Computed values

| formula | symmetry | case | method | remark | result |
|---|---|---|---|---|---|
| NiAs-type SnIr | - | - | DFT (r2SCAN) | - | mean density of states in a window of roughly ±0.4 eV centred on EF 0.404 states/eV per atom |
| Pd4Co4Si3Ge | I4mm | on the lattice of Pd4Pt4Si3Ge | DFT (PBEsol) | - | mean density of states in a window of roughly ±0.4 eV centred on EF 1.059 states/eV per atom; spin polarisation in the vicinity of the Fermi level -15.93 %; C11 102.7 GPa; C12 15.30 GPa; C13 70.91 GPa; C33 133.8 GPa |
| Sc4SiSe2S | Pmmm | - | DFT (PBEsol) | - | mean density of states in a window of roughly ±0.4 eV centred on EF 0.402 states/eV per atom; energy relative to the ordered I4/mmm structure 13.59 meV/atom |
| trigonal Bi₂HgAgSr₂ | P3m1 | +1.5% biaxial strain in the (0001) plane, other dimensions held | DFT (LDA) | - | mean density of states in a window of roughly ±0.4 eV centred on EF 0.281 states/eV per atom |
| monoclinic Sn₈Ge₃Pb₅ | Pm | - | DFT (r2SCAN) | - | mean density of states in a window of roughly ±0.4 eV centred on EF 0.159 states/eV per atom |
| β-tungsten oxide (W₁₀O₂₉) | - | - | hybrid DFT (HSE06) | doubtful: the cell isn't fully relaxed | mean density of states in a window of roughly ±0.4 eV centred on EF 0.087 states/eV per atom |
| orthorhombic AlPt₂ | Pmma | +3% biaxial strain in the (001) plane | DFT (PBEsol) | - | mean density of states in a window of roughly ±0.4 eV centred on EF 0.279 states/eV per atom; total energy per atom referenced to zero strain 30.20 meV/atom; mean in-plane stress σ∥ (positive = tensile) 10.55 GPa |
| VSSe | Cm | no spin | r2SCAN+D3(BJ) | - | mean density of states in a window of roughly ±0.4 eV centred on EF 0.698 states/eV per atom; relative energy vs. FM start 130.9 meV per V atom |
| rhombohedral Zr₅Hf₂C₃N₄ | R3m | - | BEEF-vdW | - | mean density of states in a window of roughly ±0.4 eV centred on EF 0.249 states/eV per atom |
| triclinic C₆H₁₄AgN₄O₁₂ | P1̄ | +2% biaxial strain in the (001) plane | r2SCAN+D3(BJ) | doubtful: the average over energy may be far from the value at the Fermi level itself, and can even change the other way | mean density of states in a window of roughly ±0.4 eV centred on EF 0.086 states/eV per atom |
| hexagonal Co₆TiGe₆ | P6/mmm | -2.25% uniaxial strain along [0001], other dimensions held | vdW-DF | - | mean density of states in a window of roughly ±0.4 eV centred on EF 0.860 states/eV per atom; total energy per atom referenced to zero strain 6.460 meV/atom; σ (uniaxial, tension positive) -7.164 GPa |
| V5B6 | Cmmm | +2.4% biaxial strain in the (001) plane | DFT (r2SCAN) | - | mean density of states in a window of roughly ±0.4 eV centred on EF 0.374 states/eV per atom; total energy per atom referenced to zero strain 20.07 meV/atom; mean in-plane stress σ∥ (positive = tensile) 14.94 GPa |